Ti8In2C3N3 (P-3m1) / HSE06 hybrid DFT / formation energy -1.23 eV per atom